Calculated properties

alpha-V2O5, substitutional Sn impurity at the vanadium site, 12.5% Sn by PBE+D3(BJ) -> M_tot per cell 1 Bohr magnetons, maximum local spin moment 0.765 Bohr magnetons
CrCaO4 in I4_1/amd, No. 141, neutral Cr antisite on the Ca site, 36-atom cell by r²SCAN+rVV10 -> M_tot per cell 4 Bohr magnetons, maximum local spin moment 2.672 Bohr magnetons
LaAlTa2O8 in C2, neutral Ta vacancy (6-fold site), 36-atom cell by DFT-PBE (remark: doubtful: the cell isn't fully relaxed) -> M_tot per cell 0.999 Bohr magnetons, maximum local spin moment 0.130 Bohr magnetons
SnHfSSe3 in P3m1, No. 156, substitutional Br impurity at the Se site (site 2 of 3), 8.33% Br by PBE0 (remark: doubtful) -> M_tot per cell 0.500 Bohr magnetons, maximum local spin moment 0.062 Bohr magnetons